DFT results

At the PW6B95-D3(BJ)//ωB97X-D3(BJ) level, the gas-phase addition pathway from MoO2Cl2 + SiH4 to MoO(SiH3)(OH)Cl2 (remark: not checked against measurements) shows a 298 K reaction enthalpy of 36.6 kJ/mol.